Computed values

Task: estimate the optB86b-vdW result for BaInPdCd [R3m].
Answer: formation enthalpy -0.46 eV per atom

Task: estimate the DFT (PBEsol) result for In3Ga2AlAs6 [P3m1].
Answer: formation enthalpy -0.24 eV per atom

Q: What does DFT-LDA give for CdSiF6 [R-3] (remark: doubtful: it includes the strain energy of another functional's geometry)?
A: The formation enthalpy is -3.09 eV per atom.

Q: What does SCAN give for KAlSe2 [R-3m]?
A: The V/N is 23.7 Å^3/atom.

Q: What does DFT (PBEsol) give for ZnSnCl6 [R-3]?
A: The bulk modulus is 29 GPa.

Q: What does r2SCAN+rVV10 give for Sr2Zn2In2Cd3Ga [C2]?
A: The V/N is 24.0 Å^3/atom.

Task: estimate the HSE06 hybrid DFT result for SrMg2PtSn [Fmm2].
Answer: theoretical band gap 0.00 eV

Q: What does MACE-MPA-0 (machine-learned potential) give for Cs2ThBrCl4I [I4mm]?
A: The formation enthalpy is -2.14 eV per atom.

Task: estimate the r2SCAN meta-GGA result for ordered MgS0.6Se0.2Te0.2 [Imm2] (at 2 GPa) (remark: without LO-TO splitting).
Answer: highest phonon wavenumber at q = 0 (without LO–TO splitting) 393 cm⁻¹

Task: estimate the LAK result for Y2ZrTaAs2 [Immm].
Answer: density of states N(E) averaged over approximately EF ± 0.4 eV 0.716 states/eV per atom

Task: estimate the r2SCAN meta-GGA result for ordered Ta0.5Nb0.5CoSi0.75Ge0.25 [I-42m].
Answer: formation enthalpy -0.60 eV per atom

Q: What does PET-OMAD-S (machine-learned potential) give for Ag2HgGeS4 [I-42m] (-2% biaxial strain in the (001) plane)?
A: The energy difference ΔE with respect to the unstrained lattice is 2.942 meV/atom and the average of the two in-plane principal stresses (tension taken as positive) is -1.061 GPa.

Task: estimate the HSE06 hybrid DFT result for Ge2Sn2S3Se [R3m] (+3.38% shear strain between [1-100] and [0001]) (remark: doubtful: it relaxed to a cell whose proportions differ from the given one's by over 8%).
Answer: energy difference ΔE with respect to the unstrained lattice 2.290 meV/atom and σ_shear 0.943 GPa

Task: estimate the DFT-LDA result for Y2Sc2CSb2 [I4/mmm].
Answer: density of states N(E) averaged over approximately EF ± 0.2 eV 0.878 states/eV per atom

Task: estimate the evGW@r2SCAN result for CaZn2PBr3 [Pm].
Answer: theoretical band gap 3.92 eV

Q: What does SevenNet-0 (machine-learned potential) give for TaPdNi2Ge2 [P4mm]?
A: The bulk modulus is 185 GPa.